First-principles data

Task: estimate the r2SCAN result for Zr2CoSi2 (#12) (-2% uniaxial strain along [100]).
Answer: minimum optical phonon frequency ω_min at the Γ point (imaginary modes negative) 121.3 cm-1

Task: estimate the HSE06 result for ZrIr2Pt (Cmmm).
Answer: DOS near EF (about ±0.4 eV) 0.335 states/eV per atom

Q: What does PBEsol give for SrLa2Se4 (#227)?
A: The calculated smallest direct gap is 2.298 eV.

Task: estimate the MACE-MPA-0 (machine-learned potential) result for BaRh2Si (#166) (remark: without LO-TO splitting).
Answer: ω_max(Γ) 303 cm-1

Task: estimate the HISS result for In6P2As3Sb (P-4m2).
Answer: electron effective mass m* 0.06 m_e

Task: estimate the rVV10 result for Li2CdZnP2 (R3m).
Answer: mean atomic volume 18 A^3/atom

Q: What does HSE06 give for Cr4Ir3Rh (#139)?
A: The ΔEf is 0.4 eV atom⁻¹.

Q: What does PBEsol give for Pt3Ag2 (#12)?
A: The calculated electronic band gap is 0.0 eV.

Task: estimate the r²SCAN+D3(BJ) result for Al2SnI6 (#146).
Answer: hole effective mass (harmonic mean over directions) 1.015 m_e and maximum phonon frequency at Γ (simulation cell) 458.8 cm-1

Q: What does r2SCAN give for Y3PdAl3Ge2 (#189)?
A: The calculated electronic band gap is 0.0 eV.

Q: What does HSE06 give for MgYScAu2 (#119) (remark: without LO-TO splitting)?
A: The ω_max(Γ) is 328 cm-1.

Q: What does HSE06 give for Sc2In2AlN5 (#166)?
A: The minimum optical phonon frequency ω_min at the Γ point (imaginary modes negative) is 97.16 cm-1.

Q: What does PBEsol give for WC-type MoP (+0.8% uniaxial strain along [1-100])?
A: The minimum optical phonon frequency ω_min at the Γ point (imaginary modes negative) is 408.3 cm-1.

Task: estimate the PBEsol result for YCu2Ga2 (#139).
Answer: density 7.151 g cm⁻³, mean NN distance 2.530 Å, unit-cell parameter a 4.007 Å, length of lattice vector c 10.28 Å and Cu-site bond length averaged over the 5 nearest neighbours 2.423 Å

Q: What does HSEsol give for Cu2SnS3 (#44) (remark: doubtful)?
A: The calculated electronic band gap is 0.6 eV.

Q: What does B1WC give for BaP (#71)?
A: The calculated smallest direct gap is 1.232 eV.

Task: estimate the r²SCAN+rVV10 result for wurtzite BeS (#186).
Answer: calculated electronic band gap 4.0 eV
As measured, BeS (F-43m) has a band gap of 5.5 eV.

Task: estimate the r²SCAN+rVV10 result for CdPd2Cu (Fm-3m).
Answer: ΔEf -0.3 eV atom⁻¹

Q: What does LDA give for YCu (#221)?
A: The mean atomic volume is 19 A^3/atom.

Task: estimate the PET-OMAD-S (machine-learned potential) result for Sc7In (#225).
Answer: aggregate compressional wave velocity VP 4.427 km/s, aggregate shear-wave velocity VS 2.154 km/s and Debye temperature derived from elastic moduli 253.3 K

Q: What does r2SCAN give for RhNiMg2 (#123)?
A: The density is 6.140 g cm⁻³, the mean NN distance is 2.643 Å, the unit-cell parameter a is 4.273 Å, the length of lattice vector c is 3.113 Å and the Mg-site bond length averaged over the 8 nearest neighbours is 2.643 Å.

Task: estimate the r2SCAN result for KLiAgVTe4 (#82) (remark: doubtful: the gap is so narrow that the bands may be crossed or inverted).
Answer: calculated electronic band gap 0.0 eV

Q: What does r2SCAN give for ZnCdSSe (#8)?
A: The mean atomic volume is 24 A^3/atom.

Q: What does PBEsol give for CaY3 (#187) (remark: doubtful)?
A: The phonon resistivity ρph perpendicular to c at T = 300 K is 146.3 μΩ·cm, the c-axis ρe-ph at 300 K is 158.1 μΩ·cm, the λ is 0.584 and the electron mean free path λ (300 K) is 1.556 nm.

Task: estimate the r2SCAN result for BaAg2S2 (#141).
Answer: density 5.166 g cm⁻³, mean NN distance 2.529 Å, unit-cell parameter a 6.412 Å, length of lattice vector c 13.04 Å and Ag-site bond length averaged over the 2 nearest neighbours 2.376 Å

Q: What does r2SCAN give for VNO (#109)?
A: The ΔEf is -1.5 eV atom⁻¹.

Q: What does r2SCAN give for MgHg3S2Te2 (#38)?
A: The mean atomic volume is 30 A^3/atom.

Task: estimate the r2SCAN result for Al6P5Sb (P3m1).
Answer: density 2.774 g cm⁻³, mean NN distance 2.397 Å, unit-cell parameter a 3.942 Å, length of lattice vector c 19.51 Å and Al-site bond length averaged over the 4 nearest neighbours 2.425 Å

Task: estimate the HISS result for Pb2ZrTiO6 (#8) (-4.5% biaxial strain in the (010) plane, other dimensions held).
Answer: calculated smallest direct gap 3.855 eV, energy relative to the unstrained structure 59.65 meV per atom and average in-plane stress (σxx + σyy)/2 (tensile > 0) -17.54 GPa

Q: What does GAM give for HfPd3Zn2 (P4/mmm)?
A: The mean atomic volume is 16 A^3/atom.

Task: estimate the HSE06 result for ZrSi2C3 (#44).
Answer: ΔEf -0.1 eV atom⁻¹

Q: What does AM05 give for MgCd (#123) (remark: doubtful)?
A: The mean carrier speed at the Fermi energy is 12.37 10⁵ m/s.